First-principles data

Task: estimate the HSE03 result for HfVSn (space group I4/mmm, tetragonal).
Answer: calculated energy gap 0.0 eV

Q: What does r2SCAN+D3(BJ)-ATM give for Ti₂VSi₃ (space group Amm2, orthorhombic) (at 8 GPa)?
A: The calculated energy gap is 0.0 eV.

Task: estimate the HSE06 result for ZrCoNiZn (space group F-43m) (-0.5% uniaxial strain along [111]).
Answer: calculated energy gap 0.0 eV

Task: estimate the SCAN0 result for MgBeGe2P4 (space group I-4) (+2% biaxial strain in the (110) plane, other dimensions held).
Answer: calculated energy gap 2.6 eV

Task: estimate the HSE06 result for SrSnF6 (space group R-3m).
Answer: calculated energy gap 7.3 eV

Task: estimate the HSE06 result for Mg₂PbZnSe₄ (space group I4̄2m, tetragonal).
Answer: calculated energy gap 2.0 eV

Task: estimate the r²SCAN result for BaPt₂BAs (space group I4mm, tetragonal).
Answer: calculated energy gap 0.0 eV

Q: What does DD-r2SCANH give for CuAlSSe (space group I212121)?
A: The calculated energy gap is 2.9 eV.

Task: estimate the SCAN result for ordered Ga₀.₅Al₀.₅P₀.₇₅Sb₀.₂₅ (space group R3m, rhombohedral) (on the lattice of Ga2Al2P3As).
Answer: calculated energy gap 0.3 eV

Q: What does HSE06 give for AlSb (-2.4% biaxial strain in the (001) plane)?
A: The calculated energy gap is 1.6 eV.
Measurements on unstrained AlSb (zincblende, F-43m) find a band gap of 1.62 eV.

Task: estimate the rev-vdW-DF2 result for Ga (space group Cmcm).
Answer: calculated energy gap 0.0 eV
Measurements on Ga (phase not stated) find a band gap of 0 eV (a metal, no gap).

Task: estimate the TM result for Sc₂Se (space group P4/nmm, tetragonal) (on the lattice of Sc2S).
Answer: calculated energy gap 0.0 eV